DFT results

crystal; space group; system; method; result
TaRuNiCu; I-4m2, tetragonal; -; GGA-PBEsol; "average DOS within approximately ±0.2 eV of the Fermi level 0.621 states/eV per atom; mean Fermi speed 3.815 10⁵ m/s; shear modulus (VRH average) 81.86 GPa; Hill Young's modulus E_H 220.7 GPa; stiffness matrix element C11 295.0 GPa; stiffness matrix element C12 196.8 GPa"
ordered Rb0.5K0.5S3; C2/m, monoclinic; -; LDA; average DOS within approximately ±0.2 eV of the Fermi level 1.008 states/eV per atom
TiPtCu; P-6m2, hexagonal; -; HSE06; "average DOS within approximately ±0.2 eV of the Fermi level 0.736 states/eV per atom; mean Fermi speed 5.173 10⁵ m/s; shear modulus (VRH average) 30.63 GPa; Hill Young's modulus E_H 87.16 GPa; stiffness matrix element C11 270.4 GPa; stiffness matrix element C12 215.7 GPa"
Ga2AlAsSb2; I-4m2, tetragonal; -; GGA-PBEsol; average DOS within approximately ±0.2 eV of the Fermi level 0.370 states/eV per atom
TaPd6Sb; P4/mmm, tetragonal; -; HSE06; average DOS within approximately ±0.2 eV of the Fermi level 0.325 states/eV per atom
Ba2Ag; I4/mmm, tetragonal; -; BEEF-vdW; "average DOS within approximately ±0.2 eV of the Fermi level 1.092 states/eV per atom; mean Fermi speed 3.511 10⁵ m/s; direction-averaged ω_p 3.197 eV; Drude ħω_p (ab-plane component) 3.260 eV; unscreened plasma frequency along c 3.067 eV; directionally averaged resistivity–mean free path product 19.75 10⁻¹⁶ Ω m²"
SnSTe; P63mc, hexagonal; +1% uniaxial strain along [1-100]; mBEEF; average DOS within approximately ±0.2 eV of the Fermi level 0.180 states/eV per atom
Sc2TiO; Cmmm, orthorhombic; -; BLYP; "average DOS within approximately ±0.2 eV of the Fermi level 0.812 states/eV per atom; mean Fermi speed 2.621 10⁵ m/s"
Co3GaAl2; P4/mmm, tetragonal; -; LDA; average DOS within approximately ±0.2 eV of the Fermi level 0.543 states/eV per atom
Zr3AlC2N2; P3m1, trigonal; -; HISS+SOC; average DOS within approximately ±0.2 eV of the Fermi level 0.191 states/eV per atom
HfRuNiZn; Pmmm; -; optPBE-vdW; "average DOS within approximately ±0.2 eV of the Fermi level 0.208 states/eV per atom; mean Fermi speed 4.404 10⁵ m/s"
AlHf2Ti; P4/mmm, tetragonal; -; GGA-PBEsol; "average DOS within approximately ±0.2 eV of the Fermi level 1.070 states/eV per atom; mean Fermi speed 3.293 10⁵ m/s"
ZrPd3Au2; Cmmm, orthorhombic; -; OFR2; average DOS within approximately ±0.2 eV of the Fermi level 0.352 states/eV per atom
MoIr; P4/mmm, tetragonal; on the lattice of VIr; r²SCAN; "average DOS within approximately ±0.2 eV of the Fermi level 0.409 states/eV per atom; mean Fermi speed 8.451 10⁵ m/s"
BaIn2; P6/mmm, hexagonal; -; GGA-PBEsol; "average DOS within approximately ±0.2 eV of the Fermi level 0.848 states/eV per atom; mean Fermi speed 3.271 10⁵ m/s; shear modulus (VRH average) 18.28 GPa; Hill Young's modulus E_H 45.81 GPa; stiffness matrix element C11 75.27 GPa; stiffness matrix element C12 23.11 GPa"
BaTi2P2; I4/mmm, tetragonal; -; AM05; average DOS within approximately ±0.2 eV of the Fermi level 0.872 states/eV per atom
BaInAlGe2; P3m1, trigonal; -; HSE06; "average DOS within approximately ±0.2 eV of the Fermi level 0.051 states/eV per atom; shear modulus (VRH average) 30.53 GPa; Hill Young's modulus E_H 76.25 GPa; stiffness matrix element C11 106.8 GPa; stiffness matrix element C12 26.15 GPa; stiffness matrix element C13 24.80 GPa"
Co2Al2Si; P-3m1, trigonal; -2% uniaxial strain along [0001]; HSE06; "average DOS within approximately ±0.2 eV of the Fermi level 0.431 states/eV per atom; strain energy per atom 4.214 meV atom⁻¹; σ (uniaxial, tension positive) -5.751 GPa"
D019 WCo3; -; +1.5% biaxial strain in the (10-10) plane; optB88-vdW; "average DOS within approximately ±0.2 eV of the Fermi level 0.775 states/eV per atom; spin polarization around the Fermi energy -8.05 %; maximum local spin moment 0.382 μ_B"
YPd2Ge2; I4/mmm, tetragonal; -; vdW-DF-C09; average DOS within approximately ±0.2 eV of the Fermi level 0.513 states/eV per atom
Rh2ZnGa; P4/mmm; -; BEEF-vdW; "average DOS within approximately ±0.2 eV of the Fermi level 0.305 states/eV per atom; mean Fermi speed 6.523 10⁵ m/s"
Fe5W3; R32; -; HSE06; "average DOS within approximately ±0.2 eV of the Fermi level 0.502 states/eV per atom; spin polarization around the Fermi energy 33.64 %; shear modulus (VRH average) 70.63 GPa; Hill Young's modulus E_H 188.2 GPa; stiffness matrix element C11 267.5 GPa; stiffness matrix element C12 117.0 GPa"
HfNbCSi; Pmn21, orthorhombic; -; HSE06; average DOS within approximately ±0.2 eV of the Fermi level 0.389 states/eV per atom
NbSiSb; P4/nmm, tetragonal; -; optB88-vdW; average DOS within approximately ±0.2 eV of the Fermi level 0.213 states/eV per atom
CaTi2Au3; P4/mmm, tetragonal; -; MS1; "average DOS within approximately ±0.2 eV of the Fermi level 0.749 states/eV per atom; spin polarization around the Fermi energy 19.92 %; maximum local spin moment 0.712 μ_B"
Mo3Ru; Immm, orthorhombic; -; r²SCAN; "average DOS within approximately ±0.2 eV of the Fermi level 0.887 states/eV per atom; mean Fermi speed 4.478 10⁵ m/s"
NaInS; Cmcm, orthorhombic; -; GGA-PBEsol; average DOS within approximately ±0.2 eV of the Fermi level 0.079 states/eV per atom
Pd2AuSn2; P-3m1; -; LDA; average DOS within approximately ±0.2 eV of the Fermi level 0.293 states/eV per atom
HfNb2Mo3; Cmmm, orthorhombic; -; r2SCAN+D3(BJ)+SOC; average DOS within approximately ±0.2 eV of the Fermi level 0.851 states/eV per atom
GaAlPN; Pmm2, orthorhombic; -; r²SCAN; "average DOS within approximately ±0.2 eV of the Fermi level 0.031 states/eV per atom; shear modulus (VRH average) 74.13 GPa; Hill Young's modulus E_H 186.2 GPa; VRH Poisson's ratio 0.256; H_V (empirical estimate) 11.19 GPa; polycrystalline longitudinal elastic wave velocity v_l 7.618 km/s"
HfZr2TiN4; Pmm2, orthorhombic; -; GGA-PBEsol; "average DOS within approximately ±0.2 eV of the Fermi level 0.282 states/eV per atom; shear modulus (VRH average) 155.2 GPa; Hill Young's modulus E_H 390.8 GPa; VRH Poisson's ratio 0.259; polycrystalline longitudinal elastic wave velocity v_l 7.410 km/s; polycrystalline shear wave velocity 4.227 km/s"
Ca2Rh2Hg; Immm, orthorhombic; -; HISS; average DOS within approximately ±0.2 eV of the Fermi level 0.337 states/eV per atom